formula  case  method  remark  result
hydroxylated monoclinic HfO2(-111) surface (2.3 terminal OH/nm², 2.3 bridging OH/nm²)  surface Hf atom (bonded to 6 O, and to Cl of the adsorbate; 1.5 Å below the adsorbate-free surface's top heavy atom) beside intact adsorbed SiH3Cl, surface coverage 0.76 nm⁻²  PBEsol ΔSCF on r2SCAN+rVV10 geometries  its lab check passed, but had no case like this; partly dissociated, with a bond stretched by over 18%; at best metastable, as a reacted form is lower; less sure for a transition metal in a compound  Hf 4f7/2 chemical shift referenced to the substrate's own Hf 4f7/2 line 0.20 eV
the aqueous cleavage of the Si-N bond of Si(NH2)2F-N(SiH3)2 (a cluster model of silicon nitride) by H2PO4⁻  3 further explicit waters, etchant at 1 mol/L, associative path  B3LYP-D4/C-PCM  this method missed its lab check; probably overstates the barrier, as another protonated group would leave first; ωB97M-V's Si-N barriers are far below those from measured etch rates  free energy rise between the two structures that determine the ωB97M-V barrier (25 °C) 42.2 kJ mol⁻¹
Si3N4 on polar GaN surfaces  Ga atom (bonded to 1 H at 1.81 Å and 4 N at 1.97 to 2.02 Å; bonded to the added H; 4.0 Å into the GaN from the interface at the N face (000-1) of GaN) at interstitial H (charge -1; 4.7 Å into the GaN from the interface at the N face (000-1) of GaN) in a stack  r2SCAN ΔSCF on HSE06 geometries  atoms' shifts narrowly missed their lab check; one small model of the interface  Ga 2p binding energy shift referenced to the average in the interior of defect-free GaN -0.65 eV
α-quartz SiO2  complex of a Ga-on-Si substitution and a Ge-on-Si substitution, charge 0, spin 1/2, about C1 symmetry, nucleus: Si with 4 O at 1.60 to 1.62 Å, 3.62 Å from the atom with the most spin  PBEsol on HSE06 geometries  HSE06, which gave the structure, may spread the hole too far  Voronoi spin population of the atom 0.000 electrons
reaction Ti(CH3CH(CH3)O)4(g) + 3 Al(CH3)3(g) → Al3Ti(s) + 4 CH3CHCH2(g) + 5/3 CH3CCH(g) + 4 CO(g) + 73/6 H2(g)  -  rev-vdW-DF2  this method missed its lab check, putting depositions too far uphill  reaction energy (electronic) 18.51 eV; reaction free energy at 200 °C with each gas at 1 bar 5.07 eV; reaction free energy at 300 °C with each gas at 1 bar 2.83 eV; reaction free energy at 400 °C with each gas at 1 bar 0.57 eV
first transition state in the aqueous cleavage of the Si-Si bond of SiH3-SiH3 (a cluster model of silicon) by HF  2 further explicit waters, etchant at 1 mol/L, associative path; at this point: Si-F forms and 2 H transfers  B3LYP-D4/C-PCM  -  r(Si–Si_leaving) 2.480 Å; imaginary frequency (absolute value) 77 1/cm; Si-F distance (forming bond) 1.796 Å; bond angle between the attacking and departing groups 174 deg
amorphous In-Ga-Zn oxide (In:Ga:Zn = 1:4:1)  O atom (neighbours Ga at 1.84 Å (which has 4 O), Ga at 1.88 Å (5 O), Zn at 1.94 Å (5 O); 2.48 Å from the defect) at interstitial H (charge -1; as H on metal; nearest metals Ga at 1.7 Å, Ga at 1.8 Å, Ga at 2.7 Å, Ga at 2.9 Å and Zn at 3.2 Å)  LAK ΔSCF on r2SCAN geometries  not checked against measurements; a learned potential made the glass; usually not the lowest form at this charge; without the cell's charged background, about 0.2 eV higher per unit of positive charge  O 1s XPS binding energy shift vs. the mean over O atoms in the defect-free film -1.13 eV
perovskite CaTiO3 with 1 In_Ti and 1 Ta_Ti substitutions in 8 formula units  most stable configuration found, fully relaxed, P1 symmetry, pseudocubic a ≤ b ≤ c  PBEsol on r2SCAN+rVV10 geometries  this method missed its lab check  optical relative permittivity parallel to a 5.65; electronic dielectric constant ε_∞ along b 5.63; c-axis electronic dielectric constant 5.58